Computed values

PBEsol run on MgPtPdSi (F-43m, No. 216) finished: formation energy = -0.66 eV/atom
HSE06 run on Sr2PtNi3 (R-3m) finished: formation energy = -0.20 eV/atom
PBEsol run on MoCr8 (I4/mmm, No. 139) finished: formation energy = 0.04 eV/atom
MACE-MPA-0+D3(BJ) (machine-learned potential) run on Sn2Pt2S7Te (Cm, No. 8) finished: formation energy = -0.45 eV/atom
LDA run on CsNaLa2O4 (P-6m2, No. 187) (remark: doubtful: it includes the strain energy of another functional's geometry) finished: formation energy = -2.86 eV/atom
r2SCAN run on Pb5Ge3Si2 (R3m, No. 160) finished: formation energy = 0.26 eV/atom
r²SCAN+SOC run on HfW2VC4 (P4/mmm, No. 123) finished: formation energy = -0.29 eV/atom
SCAN+rVV10 run on SiCl4 (I-42m) finished: formation energy = -1.48 eV/atom
r2SCAN run on Sr2Au2GeSi (P4mm, No. 99) finished: formation energy = -0.52 eV/atom
BLYP run on BaZrIr (P4/nmm, No. 129) (remark: doubtful: it relaxed to a cell whose proportions differ from the given one's by over 8%) finished: formation energy = -0.73 eV/atom
r2SCAN run on PbGe2Si5 (I-42m, No. 121) finished: formation energy = 0.14 eV/atom
N12 run on CuTlI4 (I-4, No. 82) (remark: doubtful: it relaxed to a cell whose proportions differ from the given one's by over 8%) finished: formation energy = -0.28 eV/atom